Task: estimate the HSE06 result for Cl6CsI (11-20) in R-3m, No. 166 (10.0 Å slab).
Answer: ionization energy 7.7 eV